Relaxed structures from a DFT study of Nb on Si's site at the Si core of the Lomer edge dislocation in SiC (F-43m)

They can include metastable forms and reference structures, such as a clean host or a free molecule. Learned potentials proposed many of the starting structures, and made any amorphous part.

The defect in the dipole's cell (C280NbSi279, charge -1), relaxed in r2SCAN:
560
Lattice="15.3561 -15.482 -1.5404 15.3562 15.482 1.5401 0 0 12.3218" pbc="T T T"
Si 15.313 -13.822 -0.001
C 13.916 -12.653 -0.001
C 16.968 -12.727 -0.001
Si 15.747 -9.397 -0.001
Si 18.824 -9.438 -0.002
Si 12.738 -9.321 -0.001
Si 9.729 -9.209 -0.001
C 14.276 -8.266 -0.001
C 17.31 -8.303 -0.001
C 20.415 -8.327 -0.012
C 8.187 -8.197 -0.001
C 11.27 -8.21 -0.001
Si 6.649 -5.165 -0.001
Si 9.728 -5.165 -0.002
Si 12.738 -5.074 -0.001
Si 15.735 -4.99 -0.001
Si 18.82 -4.946 -0.002
Si 21.965 -4.879 -0.002
Si 25.119 -4.878 -0.002
C 8.188 -4.182 -0.002
C 5.178 -4.062 -0.001
C 11.199 -4.063 -0.002
C 14.168 -3.91 -0.002
C 17.216 -3.859 -0.001
C 20.339 -3.79 -0.001
C 26.748 -3.788 -0.002
C 23.543 -3.691 -0.001
Si 7.037 -1.045 -0.005
Si 9.342 -1.046 -0.005
Si 4.169 -0.688 -0.006
Si 12.211 -0.688 -0.007
Si 1.123 -0.585 -0.001
Si 15.255 -0.586 -0.001
Si 18.357 -0.519 -0.001
Si 28.731 -0.516 -0.001
Si 21.55 -0.368 -0.001
Si 25.535 -0.367 -0.001
C 15.067 -14.907 1.539
Si 14.071 -11.565 1.539
Si 17.114 -11.632 1.539
C 18.736 -10.56 1.539
C 15.657 -10.49 1.539
C 12.675 -10.376 1.539
Si 8.188 -7.185 1.539
Si 11.273 -7.189 1.539
Si 14.288 -7.196 1.539
Si 17.325 -7.19 1.54
Si 20.429 -7.189 1.54
Si 23.543 -7.198 1.539
C 6.641 -6.179 1.539
C 9.735 -6.179 1.539
C 12.778 -6.12 1.539
C 15.788 -6.083 1.539
C 18.863 -6.069 1.54
C 21.987 -6.031 1.539
Si 8.189 -3.18 1.538
Si 5.25 -3.02 1.538
Si 11.128 -3.02 1.538
Si 14.046 -2.825 1.539
Si 17.098 -2.757 1.539
Si 20.255 -2.664 1.54
Si 26.83 -2.665 1.539
Si 23.541 -2.534 1.539
C 6.773 -2.054 1.537
C 9.605 -2.055 1.537
C 3.927 -1.765 1.538
C 12.452 -1.766 1.537
C 15.469 -1.673 1.539
C 18.563 -1.613 1.539
C 28.528 -1.611 1.539
C 21.773 -1.481 1.539
C 25.315 -1.479 1.539
Si 6.221 1.397 1.523
Si 10.162 1.393 1.523
Si 3.046 1.593 1.539
Si 13.332 1.592 1.538
Si 16.418 1.659 1.539
Si 19.436 1.756 1.539
Si 27.649 1.757 1.539
Si 22.253 2.083 1.539
Si 24.832 2.084 1.539
C 8.181 2.248 1.463
C 4.784 2.65 1.541
C 11.593 2.651 1.539
C 14.764 2.756 1.538
C 17.815 2.829 1.539
C 20.701 3.046 1.539
C 26.386 3.047 1.539
C 23.543 3.321 1.539
Si 6.594 5.977 1.53
Si 9.781 5.981 1.527
Si 12.908 6.044 1.537
Si 15.984 6.084 1.539
Si 18.993 6.16 1.539
Si 22.001 6.272 1.539
C 8.187 7.12 1.537
C 11.317 7.157 1.526
C 14.421 7.181 1.538
C 17.455 7.217 1.539
C 20.46 7.273 1.539
Si 18.995 10.408 1.539
Si 12.911 10.537 1.537
Si 15.998 10.492 1.538
C 14.517 11.624 1.538
C 17.566 11.573 1.539
Si 15.313 -13.822 3.08
C 13.916 -12.653 3.079
C 16.968 -12.727 3.079
Si 15.747 -9.397 3.079
Si 18.824 -9.438 3.081
Si 12.738 -9.321 3.079
Si 9.729 -9.209 3.079
C 14.276 -8.266 3.08
C 17.31 -8.303 3.08
C 20.415 -8.326 3.091
C 8.187 -8.197 3.08
C 11.27 -8.209 3.079
Si 6.649 -5.164 3.079
Si 9.728 -5.164 3.079
Si 12.738 -5.073 3.079
Si 15.735 -4.989 3.08
Si 18.82 -4.945 3.081
Si 21.965 -4.879 3.081
Si 25.119 -4.878 3.08
C 8.188 -4.181 3.079
C 5.179 -4.061 3.08
C 11.198 -4.062 3.079
C 14.167 -3.91 3.08
C 17.216 -3.859 3.08
C 20.339 -3.79 3.08
C 26.748 -3.788 3.08
C 23.543 -3.691 3.08
Si 7.039 -1.047 3.079
Si 9.341 -1.048 3.079
Si 4.173 -0.685 3.08
Si 12.208 -0.687 3.079
Si 1.124 -0.585 3.08
Si 15.255 -0.586 3.079
Si 18.356 -0.519 3.08
Si 28.732 -0.517 3.079
Si 21.55 -0.368 3.08
Si 25.535 -0.367 3.079
C 5.886 0.359 3.08
C 10.494 0.356 3.079
C 2.797 0.51 3.08
C 13.581 0.51 3.078
C 16.667 0.574 3.079
C 19.761 0.672 3.079
C 27.327 0.673 3.079
C 22.724 1.067 3.08
C 24.362 1.068 3.079
Nb 8.201 3.583 3.078
Si 4.882 3.77 3.08
Si 11.499 3.771 3.078
Si 14.619 3.85 3.079
Si 17.659 3.915 3.079
Si 20.609 4.097 3.08
Si 26.477 4.098 3.079
Si 23.543 4.285 3.079
C 6.474 4.884 3.081
C 9.908 4.891 3.078
C 12.997 4.924 3.078
C 16.074 4.993 3.079
C 19.056 5.106 3.079
C 22.013 5.268 3.08
C 25.073 5.268 3.079
Si 11.302 8.293 3.079
Si 14.407 8.292 3.079
Si 17.444 8.285 3.079
Si 20.458 8.293 3.079
C 12.869 9.415 3.079
C 15.944 9.4 3.079
C 18.954 9.362 3.079
C 9.744 9.452 3.079
Si 14.635 12.725 3.079
Si 17.689 12.657 3.079
C 16.266 13.81 3.079
C 15.066 -14.907 4.62
Si 14.075 -11.565 4.62
Si 17.124 -11.633 4.619
C 18.761 -10.562 4.619
C 15.665 -10.491 4.619
C 12.678 -10.376 4.619
Si 8.188 -7.185 4.62
Si 11.274 -7.189 4.62
Si 14.289 -7.196 4.62
Si 17.326 -7.19 4.621
Si 20.428 -7.188 4.626
Si 23.543 -7.199 4.621
C 6.64 -6.179 4.62
C 9.735 -6.179 4.619
C 12.778 -6.12 4.62
C 15.788 -6.083 4.62
C 18.862 -6.067 4.624
C 21.987 -6.031 4.622
Si 8.189 -3.18 4.621
Si 5.25 -3.02 4.621
Si 11.128 -3.02 4.62
Si 14.046 -2.825 4.62
Si 17.098 -2.757 4.621
Si 20.255 -2.664 4.621
Si 26.83 -2.664 4.62
Si 23.541 -2.534 4.62
C 6.773 -2.054 4.622
C 9.604 -2.055 4.622
C 3.926 -1.765 4.621
C 12.452 -1.766 4.621
C 15.469 -1.673 4.62
C 18.563 -1.613 4.62
C 28.528 -1.611 4.62
C 21.773 -1.48 4.62
C 25.315 -1.479 4.62
Si 6.221 1.398 4.636
Si 10.163 1.392 4.634
Si 3.046 1.593 4.62
Si 13.332 1.592 4.619
Si 16.418 1.659 4.619
Si 19.436 1.756 4.62
Si 27.649 1.757 4.62
Si 22.253 2.083 4.62
Si 24.832 2.084 4.62
C 4.783 2.649 4.62
C 11.592 2.651 4.617
C 14.764 2.756 4.618
C 17.815 2.829 4.619
C 20.701 3.046 4.62
C 26.386 3.047 4.619
C 23.543 3.321 4.62
Si 6.594 5.977 4.629
Si 9.781 5.98 4.629
Si 12.908 6.044 4.62
Si 15.984 6.084 4.619
Si 18.993 6.16 4.619
Si 22.001 6.272 4.62
C 8.187 7.12 4.621
C 11.317 7.157 4.631
C 14.421 7.181 4.619
C 17.455 7.217 4.619
C 20.46 7.273 4.62
Si 18.996 10.408 4.62
Si 12.911 10.537 4.621
Si 15.998 10.492 4.62
C 14.517 11.624 4.62
C 17.566 11.574 4.62
C 8.173 2.248 4.695
Si 15.314 -13.821 6.16
C 13.917 -12.653 6.16
C 16.969 -12.726 6.16
Si 15.75 -9.398 6.16
Si 18.831 -9.443 6.16
Si 12.739 -9.321 6.16
Si 9.729 -9.209 6.16
C 20.432 -8.351 6.16
C 14.278 -8.267 6.16
C 17.316 -8.306 6.16
C 8.187 -8.198 6.16
C 11.271 -8.21 6.16
Si 6.649 -5.165 6.16
Si 9.728 -5.165 6.16
Si 12.738 -5.074 6.16
Si 15.736 -4.99 6.161
Si 18.82 -4.945 6.163
Si 21.966 -4.879 6.161
Si 25.119 -4.878 6.161
C 8.188 -4.182 6.161
C 5.178 -4.062 6.16
C 11.199 -4.063 6.16
C 14.168 -3.91 6.16
C 17.216 -3.859 6.162
C 20.34 -3.789 6.161
C 26.748 -3.788 6.161
C 23.543 -3.69 6.161
Si 7.037 -1.045 6.163
Si 9.341 -1.046 6.163
Si 4.169 -0.688 6.165
Si 12.211 -0.688 6.165
Si 1.123 -0.584 6.16
Si 15.255 -0.585 6.16
Si 18.356 -0.518 6.16
Si 28.731 -0.516 6.16
Si 21.55 -0.368 6.16
Si 25.535 -0.366 6.16
C 5.872 0.351 6.172
C 10.505 0.351 6.172
C 2.795 0.51 6.161
C 13.583 0.511 6.159
C 16.667 0.575 6.16
C 19.761 0.673 6.16
C 27.327 0.674 6.16
C 22.724 1.067 6.16
C 24.362 1.068 6.16
Si 8.183 3.571 6.163
Si 4.907 3.759 6.158
Si 11.467 3.759 6.157
Si 14.606 3.849 6.158
Si 17.655 3.915 6.159
Si 20.607 4.097 6.16
Si 26.478 4.098 6.16
Si 23.543 4.285 6.16
C 6.593 4.782 6.155
C 9.778 4.781 6.152
C 12.969 4.921 6.157
C 16.065 4.992 6.159
C 19.052 5.106 6.16
C 22.012 5.267 6.16
C 25.074 5.268 6.16
Si 11.302 8.294 6.166
Si 14.406 8.292 6.16
Si 17.443 8.285 6.16
Si 20.458 8.293 6.16
C 12.869 9.416 6.163
C 15.944 9.4 6.16
C 18.953 9.362 6.16
C 9.744 9.452 6.162
Si 14.635 12.725 6.16
Si 17.688 12.657 6.16
C 16.266 13.81 6.16
C 15.067 -14.906 7.7
Si 14.075 -11.565 7.7
Si 17.125 -11.633 7.7
C 18.761 -10.562 7.7
C 15.666 -10.491 7.7
C 12.678 -10.376 7.7
Si 8.188 -7.186 7.7
Si 11.274 -7.189 7.7
Si 14.29 -7.197 7.7
Si 17.329 -7.192 7.7
Si 20.436 -7.2 7.7
Si 23.543 -7.204 7.7
C 6.64 -6.18 7.7
C 9.735 -6.181 7.7
C 12.78 -6.122 7.7
C 15.791 -6.085 7.7
C 18.868 -6.074 7.701
C 21.989 -6.035 7.7
Si 8.189 -3.181 7.701
Si 5.25 -3.021 7.701
Si 11.129 -3.021 7.701
Si 14.047 -2.826 7.701
Si 17.097 -2.756 7.701
Si 20.255 -2.663 7.701
Si 26.83 -2.664 7.7
Si 23.541 -2.533 7.7
C 6.772 -2.056 7.702
C 9.605 -2.057 7.702
C 3.925 -1.767 7.703
C 12.453 -1.768 7.702
C 15.468 -1.672 7.7
C 18.563 -1.612 7.7
C 28.528 -1.61 7.7
C 21.773 -1.48 7.7
C 25.315 -1.478 7.7
Si 6.226 1.426 7.7
Si 10.153 1.425 7.7
Si 3.047 1.595 7.7
Si 13.33 1.594 7.699
Si 16.416 1.66 7.7
Si 19.436 1.757 7.7
Si 27.649 1.758 7.7
Si 22.253 2.083 7.7
Si 24.832 2.084 7.7
C 8.187 2.405 7.706
C 4.779 2.652 7.7
C 11.597 2.653 7.698
C 14.762 2.757 7.699
C 17.814 2.829 7.699
C 20.7 3.047 7.7
C 26.386 3.047 7.7
C 23.543 3.321 7.7
Si 6.622 5.947 7.7
Si 9.751 5.945 7.699
Si 12.899 6.038 7.699
Si 15.98 6.083 7.699
Si 18.991 6.16 7.7
Si 22.001 6.272 7.7
C 8.187 7.112 7.699
C 11.298 7.131 7.699
C 14.415 7.177 7.699
C 17.453 7.216 7.7
C 20.459 7.272 7.7
Si 18.995 10.408 7.7
Si 12.91 10.537 7.702
Si 15.997 10.492 7.7
C 14.517 11.624 7.701
C 17.565 11.573 7.701
Si 15.314 -13.821 9.24
C 13.917 -12.653 9.24
C 16.969 -12.726 9.241
Si 15.75 -9.398 9.241
Si 18.831 -9.443 9.241
Si 12.739 -9.321 9.24
Si 9.729 -9.209 9.24
C 20.432 -8.351 9.241
C 14.278 -8.267 9.24
C 17.316 -8.306 9.241
C 8.187 -8.198 9.24
C 11.271 -8.21 9.24
Si 6.649 -5.166 9.24
Si 9.728 -5.166 9.24
Si 12.739 -5.075 9.24
Si 15.736 -4.991 9.24
Si 18.821 -4.945 9.239
Si 21.966 -4.879 9.239
Si 25.118 -4.878 9.239
C 8.188 -4.184 9.24
C 5.177 -4.064 9.24
C 11.199 -4.064 9.24
C 14.169 -3.912 9.24
C 17.216 -3.859 9.239
C 20.34 -3.789 9.24
C 26.747 -3.788 9.239
C 23.543 -3.69 9.239
Si 7.039 -1.044 9.24
Si 9.34 -1.044 9.24
Si 4.174 -0.684 9.241
Si 12.206 -0.684 9.24
Si 1.124 -0.585 9.24
Si 15.253 -0.585 9.24
Si 18.356 -0.518 9.24
Si 28.732 -0.516 9.24
Si 21.549 -0.368 9.241
Si 25.535 -0.366 9.24
C 5.893 0.369 9.241
C 10.484 0.368 9.239
C 2.798 0.512 9.241
C 13.579 0.512 9.239
C 16.665 0.575 9.24
C 19.76 0.673 9.24
C 27.327 0.674 9.24
C 22.724 1.068 9.241
C 24.362 1.068 9.24
Si 8.188 3.581 9.24
Si 4.908 3.76 9.241
Si 11.467 3.761 9.239
Si 14.606 3.849 9.239
Si 17.654 3.915 9.24
Si 20.607 4.097 9.241
Si 26.479 4.098 9.24
Si 23.542 4.285 9.24
C 6.596 4.783 9.241
C 9.777 4.783 9.239
C 12.969 4.921 9.239
C 16.064 4.992 9.239
C 19.052 5.106 9.24
C 22.012 5.268 9.24
C 25.074 5.268 9.24
Si 11.294 8.281 9.24
Si 14.402 8.289 9.239
Si 17.441 8.284 9.24
Si 20.457 8.292 9.24
C 9.742 9.448 9.24
C 12.863 9.409 9.24
C 15.941 9.398 9.24
C 18.952 9.361 9.24
Si 14.635 12.726 9.24
Si 17.687 12.656 9.242
C 16.266 13.811 9.241
C 15.066 -14.907 10.78
Si 14.075 -11.565 10.781
Si 17.125 -11.633 10.781
C 18.761 -10.562 10.782
C 15.665 -10.491 10.781
C 12.678 -10.376 10.781
Si 8.188 -7.186 10.781
Si 11.274 -7.189 10.78
Si 14.289 -7.197 10.78
Si 17.326 -7.19 10.78
Si 20.428 -7.188 10.775
Si 23.543 -7.199 10.779
C 6.64 -6.18 10.781
C 9.735 -6.18 10.78
C 12.779 -6.121 10.78
C 15.789 -6.084 10.78
C 18.863 -6.068 10.777
C 21.987 -6.031 10.778
Si 8.189 -3.181 10.779
Si 5.25 -3.021 10.78
Si 11.129 -3.021 10.779
Si 14.047 -2.826 10.779
Si 17.098 -2.757 10.78
Si 20.255 -2.664 10.78
Si 26.83 -2.664 10.78
Si 23.541 -2.534 10.78
C 6.772 -2.056 10.778
C 9.605 -2.057 10.778
C 3.925 -1.768 10.778
C 12.454 -1.768 10.777
C 15.469 -1.673 10.78
C 18.563 -1.613 10.78
C 28.528 -1.611 10.78
C 21.773 -1.48 10.781
C 25.315 -1.479 10.78
Si 6.226 1.426 10.78
Si 10.153 1.425 10.779
Si 3.047 1.595 10.781
Si 13.33 1.594 10.78
Si 16.416 1.66 10.78
Si 19.436 1.757 10.781
Si 27.649 1.758 10.78
Si 22.253 2.083 10.781
Si 24.832 2.084 10.78
C 8.186 2.405 10.774
C 4.779 2.652 10.782
C 11.597 2.653 10.78
C 14.762 2.757 10.78
C 17.814 2.829 10.78
C 20.7 3.047 10.781
C 26.386 3.047 10.78
C 23.543 3.321 10.781
Si 6.623 5.947 10.781
Si 9.751 5.946 10.78
Si 12.9 6.039 10.78
Si 15.98 6.083 10.78
Si 18.991 6.16 10.781
Si 22.001 6.272 10.781
C 8.187 7.112 10.781
C 11.298 7.131 10.78
C 14.415 7.177 10.78
C 17.453 7.216 10.78
C 20.459 7.272 10.781
Si 18.994 10.407 10.78
Si 12.91 10.537 10.778
Si 15.996 10.491 10.78
C 14.517 11.624 10.779
C 17.564 11.571 10.78
C 5.873 0.352 12.309
C 10.506 0.351 12.307
C 2.795 0.51 12.321
C 13.583 0.51 12.319
C 16.667 0.575 12.32
C 19.761 0.672 12.32
C 27.327 0.674 12.321
C 22.724 1.067 12.321
C 24.362 1.068 12.321
Si 8.185 3.571 12.316
Si 4.908 3.759 12.323
Si 11.467 3.759 12.322
Si 14.607 3.849 12.32
Si 17.655 3.915 12.32
Si 20.607 4.097 12.321
Si 26.478 4.098 12.321
Si 23.543 4.285 12.321
C 6.594 4.782 12.326
C 9.779 4.781 12.326
C 12.969 4.921 12.321
C 16.065 4.992 12.32
C 19.052 5.106 12.321
C 22.012 5.267 12.321
C 25.074 5.268 12.321
Si 11.302 8.294 12.314
Si 14.405 8.292 12.319
Si 17.442 8.284 12.32
Si 20.457 8.292 12.321
C 12.869 9.416 12.316
C 15.943 9.4 12.32
C 18.953 9.362 12.321
C 9.743 9.452 12.318
Si 14.634 12.725 12.32
Si 17.687 12.656 12.319
C 16.266 13.81 12.32
